According to r²SCAN+U, trigonal RbNaPuCl₆ (#163) has a rubidium electric field gradient (V_zz) of -1.04 ×10²¹ V/m², a η_Q(Rb) of 0.26, a magnitude of the Rb quadrupole coupling constant of 3.36 MHz, a highest Rb NQR frequency of 1.70 MHz, a sodium electric field gradient (V_zz) of 0.177 ×10²¹ V/m² and a η_Q(Na) of 0.50. According to r2SCAN meta-GGA, monoclinic calcium metaniobate (CaNb₂O₆) (#12) has an E(VB) − E(VB−1) of 0.06 eV. According to r2SCAN meta-GGA, Sr2Rh3IrSb4 (P-4m2) has a 4d-projected electron count per Rh site in the occupied bands of 8.6, an E_F-referenced center of mass of the occupied Rh 4d partial DOS of -2.64 eV, a 5d-projected electron count per Ir site in the occupied bands of 8.3, an E_F-referenced center of mass of the occupied Ir 5d partial DOS of -2.83 eV, a 5s-projected electron count per Sb site in the occupied bands of 1.6 and an E_F-referenced center of mass of the occupied Sb 5s partial DOS of -10.20 eV. At the r²SCAN + SOC level, In2RuI8 (C2/m) shows a valence-band spin-splitting energy of 0.00 meV, a valence-band spin-splitting coefficient α of 0.00 eV Å, a conduction-band spin splitting Δ_c of 0.00 meV and a coefficient α of the linear-in-k spin splitting in the conduction band of 0.00 eV Å. At the r²SCAN+rVV10 level, C19H15NO4 (P-1) shows an average Bader volume per C atom of 9.2 Å3, an average Bader volume per H atom of 6.0 Å3, an average Bader volume per O atom of 17.2 Å3 and an average Bader volume per N atom of 11.2 Å3. At the HSE06 hybrid DFT level, monoclinic K₃Ce₂PaS₆ (#12) shows a calculated band gap E_g of 0.00 eV. At the r2SCAN meta-GGA level, tetragonal Y₂FeAl₄Ge₂ (#139) shows an average Bader volume per Y atom of 16.3 Å3, an average Bader volume per Fe atom of 31.6 Å3, an average Bader volume per Al atom of 10.1 Å3 and an average Bader volume per Ge atom of 31.2 Å3. At the r2SCAN meta-GGA level, tetragonal Ca₂CoCu₃Ge₄ (#115) shows an average Bader volume per Ca atom of 13.5 Å3, an average Bader volume per Co atom of 15.0 Å3, an average Bader volume per Cu atom of 15.7 Å3 and an average Bader volume per Ge atom of 20.5 Å3. At the r²SCAN+rVV10 shifted to the HSE06 gap level, monoclinic CsTl₅Br₆ (#12) shows an index of refraction at 589 nm along a principal axis tilted 29° from a of 2.18, a n (E ∥ b, λ = 589 nm) of 2.18 and a n (λ = 589 nm, E at 48° to c) of 2.19. At the r2SCAN meta-GGA level, Ti5Ga3Al (P63/mcm) shows a shortest Ti–Ga bond length of 2.60 angstrom, a shortest Ti–Al bond length of 2.70 angstrom and a closest Ti–Ti contact distance of 2.71 angstrom. At the r2SCAN meta-GGA level, tetragonal MnRh₃Al₂ (#123) shows a Mn-3d N(E_F) per eV per Mn atom of 0.16, a Rh-4d N(E_F) per eV per Rh atom of 0.31 and an Al-3p N(E_F) per eV per Al atom of 0.098. At the r2SCAN meta-GGA level, monoclinic KNp(AsO₄)₂ (#12) shows a magnetization of 0.11 T. At the r2SCAN meta-GGA level, hexagonal YNiIn (#189) shows an interband imaginary permittivity ε″ at 3 eV of 15 and an interband imaginary permittivity ε″ at 5 eV of 5.7. According to r2SCAN meta-GGA, orthorhombic Ca₆Ag₅Sb (#71) has an antimony electric field gradient (V_zz) of -1.42 ×10²¹ V/m², a η_Q(Sb) of 0.89, a magnitude of the Sb quadrupole coupling constant of 18.6 MHz and a highest Sb NQR frequency of 5.01 MHz. According to r2SCAN meta-GGA, cubic DyHg (#221) has an unscreened Drude plasma energy of 4.76 eV, a lowest bulk plasmon energy of 7.35 eV, a fraction of incident sunlight absorbed by an opaque specimen of 45 %, a visible transmittance T_vis at a film thickness of 10 nm of 27 % and a mean imaginary part of the interband dielectric function from 800 to 2500 nm of 17. According to r2SCAN meta-GGA, trigonal Ir₂Ga₂Si (#164) has an atomic volume of 15.2 Å^3/atom.